| Compound | Symmetry | Case | Theory | Remark | Result |
|---|---|---|---|---|---|
| β-Si3N4 | - | substitutional platinum impurity at the silicon site (Pt_Si), μ_tot(q = 0) = 0 μB, μ_tot(q = -1) = 1 μB | hybrid DFT (HSE06) | such values missed their lab check | spectral width of the emission at T = 0 K (e⁻ capture, initial q = 0) 0.43 eV; free-to-bound emission linewidth at 0 K (hole capture in charge state -1) 0.44 eV |
| monoclinic HfO2 | P2_1/c | iridium interstitial (Ir_i), μ_tot(q = +3) = 0 μB, μ_tot(q = +2) = 1 μB | hybrid DFT (HSE06) | a lower electronic state was found; such values missed their lab check | spectral width of the emission at T = 0 K (e⁻ capture, initial q = +3) 0.66 eV |
| wurtzite GaN | P6_3mc | tungsten interstitial (W_i), μ_tot(q = +2) = 2 μB, μ_tot(q = +1) = 1 μB, q = +1 in a metastable atomic configuration | HISS | such values missed their lab check | free-to-bound emission linewidth at 0 K (hole capture in charge state +1) 0.39 eV |
| diamond cubic Si | - | manganese interstitial (Mn_i), μ_tot(q = +1) = 4 μB, μ_tot(q = 0) = 3 μB | DFT (r2SCAN) | such values missed their lab check | spectral width of the emission at T = 0 K (e⁻ capture, initial q = +1) 0.09 eV; free-to-bound emission linewidth at 0 K (hole capture in charge state 0) 0.10 eV |
| 3C-SiC | - | substitutional nickel impurity at the silicon site (Ni_Si), μ_tot(q = +2) = 0 μB, μ_tot(q = +1) = 1 μB | hybrid DFT (HSE06) | such values missed their lab check | spectral width of the emission at T = 0 K (e⁻ capture, initial q = +2) 0.33 eV |
| alpha-Al2O3 | R-3c | P on O's site, net spin 0 μB at charge +3 and 1 μB at charge +2, in a metastable form at charge +3 | DD-r2SCAN | it has rearranged away from the named sites; one charge is never the lowest (negative U); such values missed their lab check | spectral width of the emission at T = 0 K (e⁻ capture, initial q = +3) 0.77 eV; free-to-bound emission linewidth at 0 K (hole capture in charge state +2) 0.68 eV |
| alpha-quartz SiO2 | - | substitutional iridium impurity at the silicon site (Ir_Si), μ_tot(q = 0) = 3 μB, μ_tot(q = -1) = 2 μB, q = -1 in a metastable atomic configuration | DD-r2SCAN | such values missed their lab check | spectral width of the emission at T = 0 K (e⁻ capture, initial q = 0) 0.57 eV; free-to-bound emission linewidth at 0 K (hole capture in charge state -1) 0.58 eV |
| β-Ga2O3 | C2/m | vacancy of O next to a vacancy of O, on the O site with 3 Ga neighbours at a mean 1.87 Å and the O site with 3 Ga neighbours at a mean 1.87 Å, net spin 1 μB at charge +1 and 0 μB at charge 0, in a metastable form at charge +1 | DD-r2SCAN | one charge is never the lowest (negative U); such values missed their lab check | spectral width of the emission at T = 0 K (e⁻ capture, initial q = +1) 0.55 eV |